Simulation summary

formula  symmetry  case  measured  method  result
Na₂CuTiO₄  C2/m, monoclinic  -  -  r²SCAN+U  net moment 0.00 μB/atom
YIrO5  C2/c  (11-2) surface  -  r²SCAN  surface energy 0.67 J/m2
AlSiAs  Pmn2₁, orthorhombic  -  -  DD-r²SCANH with spin-orbit coupling  excess of the least direct gap over the band gap by DD-r2SCANH 0.00 eV
Y₄InS₃  Pm3̄m, cubic  -  -  r²SCAN  phonon-limited resistivity at 300 K 29.8 μΩ cm
Na₅InP₆O₁₈  P1, triclinic  -  -  r²SCAN+rVV10  net moment 0.00 μB/atom
Au₂Be  Pnnm, orthorhombic  -  -  r²SCAN  net moment 0.00 μB/atom
HfTaMo₂  Fm3̄m, cubic  -  -  r²SCAN  energy of formation -0.07 eV/atom
beta-tantalum oxide nitride  -  -  band gap 2.29 eV  HSE  calculated band gap 3.14 eV
CsRbTlAsTe3  P213  -  -  r²SCAN+rVV10  density 5.21 g/cm³; energy above competing phases 20 meV/atom; cohesive energy 2.75 eV/atom
PbHfO₄  Cmmm, orthorhombic  temperature: 300, grain: 20  -  Boltzmann equation in PET-MAD, on a structure that the potential relaxed and DFT didn't  mean lattice thermal conductivity in grains of 20 nm at 300 K by the Boltzmann equation in a learned potential 7.30 W/(m K)
Pd₆Zn₅ (110)  I4/mmm, tetragonal  -  -  r²SCAN  work function 4.53 eV
Cu₄Ge₃O₈  R3̄m, rhombohedral  temperature: 600, bands: hse06, doping: 21  -  Boltzmann transport at a constant relaxation time (r²SCAN's bands fitted to HSE06's, with spin-orbit coupling)  peak power factor with holes at 600 K for 10 fs 47.6 μW/(cm K²); peak power factor with holes at 600 K for 10 fs along the best axis 57.3 μW/(cm K²); ratio of the best axis's peak power factor with holes at 600 K to the worst axis's at that doping 2.0
FeB-type manganese monoboride  Pnma, orthorhombic  -  -  r²SCAN, with independent particles  film's extinction coefficient k at 193 nm 2.00; film's refractive index n at 193 nm 1.92; thickness for an optical density of 3 at 193 nm 53 nm
RbAgCdTe₂ (131)  Cccm, orthorhombic  -  -  r²SCAN+rVV10  surface energy 0.32 J/m2
CsAcSiO₄  P2₁2₁2₁, orthorhombic  temperature: 300  -  r²SCAN  lattice thermal conductivity along c at 300 K by the Boltzmann equation in r2SCAN 1.15 W/(m K)
TiTaN2  P63/mmc  start: r²SCAN  -  G0W0@r²SCAN  lifetime of electrons at 2 eV by G0W0 1.9 fs; inelastic mean free path of electrons at 2 eV by G0W0 0.5 nm; lifetime of holes at 2 eV by G0W0 7.6 fs; inelastic mean free path of holes at 2 eV by G0W0 3.6 nm; inelastic mean free path of electrons at 5 eV by G0W0 0.5 nm
InNbO₃  Fd3̄m, cubic  -  -  r²SCAN  density 5.74 g/cm³; energy above competing phases 67 meV/atom; states at Fermi level 0.05 per eV per atom
copper(II) oxide  Pm3̄m, cubic  temperature: 300  CuO (C2/c): thermal conductivity 13.5 W/(m K) (298 K)  Boltzmann equation in PET-OMat, on a structure that the potential relaxed and DFT didn't  share of the lattice thermal conductivity that is tunnelling between modes at 300 K by the Boltzmann equation in a learned potential 6.79 %; share of the heat-carrying phonons' scattering that is by four-phonon collisions at 300 K by the Boltzmann equation in a learned potential 13.2 %; free path beyond which half of the heat is carried at 300 K by the Boltzmann equation in a learned potential 8.1 nm; lattice thermal conductivity along a at 300 K by the Boltzmann equation in a learned potential 6.05 W/(m K); lattice thermal conductivity along b at 300 K by the Boltzmann equation in a learned potential 6.05 W/(m K); lattice thermal conductivity along c at 300 K by the Boltzmann equation in a learned potential 6.05 W/(m K)
Cd6Sn5As12  I-43m  -  -  r²SCAN+rVV10  bulk modulus 50 GPa
CsNi3ScHf2Te6  P31m  -  -  r²SCAN  volume 33.8 Å³/atom
YNb₃O₆  P6̄2m, hexagonal  temperature: 300  -  Boltzmann equation in PET-MAD, on a structure that the potential relaxed and DFT didn't  share of the lattice thermal conductivity that is tunnelling between modes at 300 K by the Boltzmann equation in a learned potential 0.63 %; share of the heat-carrying phonons' scattering that is by four-phonon collisions at 300 K by the Boltzmann equation in a learned potential 2.8 %; free path beyond which half of the heat is carried at 300 K by the Boltzmann equation in a learned potential 70.6 nm; lattice thermal conductivity along a at 300 K by the Boltzmann equation in a learned potential 37.45 W/(m K); lattice thermal conductivity along b at 300 K by the Boltzmann equation in a learned potential 37.45 W/(m K); lattice thermal conductivity along c at 300 K by the Boltzmann equation in a learned potential 17.67 W/(m K)
LiInSi₂N₄  I4̄, tetragonal  temperature: 300  -  HSE  lattice thermal conductivity along c at 300 K by the Boltzmann equation in HSE06 32.46 W/(m K)
SiTeS  P21/c  -  -  r²SCAN  density 3.32 g/cm³; energy above competing phases 25 meV/atom; cohesive energy 3.69 eV/atom
TiAuAl  I4mm, tetragonal  -  -  HSE  calculated band gap 0.00 eV